| crystal | space group | system | functional | remark | result |
|---|---|---|---|---|---|
| LiBi₃O₈ (lithium bismuth oxide) | Immm, no. 71 | - | HSE06 with spin-orbit coupling | - | ΔE_g (smallest vertical gap minus band gap, HSE06 with SOC) 0.00 eV; SOC-induced band gap narrowing (HSE06) -0.05 eV |
| Pt₁₈Te₁₇ (platinum telluride) | Cm, no. 8 | (001) slab | RPBE | on the first side of (001), next to Pt | dissociative adsorption barrier of gas-phase H₂ (RPBE) 0.46 eV; transition-state energy E_TS for dissociative adsorption of H₂ with the RPBE functional 0.46 eV |
| TiNiRh2 | P4/mmm | - | r2SCAN | - | bulk modulus B 230 GPa |
| Tl23Cu7AuTcBr48 | P-1 | - | r2SCAN+U+rVV10 | - | enthalpy of formation -0.72 eV/atom |